DFT results

crystal, space group, functional, formation energy [eV per atom]
Cu2Mg7Zn19Te27, Imm2, r2SCAN, -0.6
PaVO5, P2_1/c, r2SCAN, -3.2
RaB2O4, R3c, r²SCAN+rVV10, -2.9
Cs3Sc7S12, P31m, r²SCAN+rVV10, -2.1
YCI, C2/m, r²SCAN+D4, -1.1
Sr4PdSe3, R-3m, r²SCANh, -1.9
Sr23CePoTe7O48, P-1, r²SCANh, -2.5
Mg3Be8SnTe12, P1, HSEsol, -0.5
Hf3Pt2CuInSn2, P3m1, r2SCAN, -0.8
ZrGaAlGe, I-4m2, r2SCAN, -0.4
Y2CdGa3Ge, P-3m1, r2SCAN, -0.6
ScCu2Si2, I4/mmm, LDA, -0.6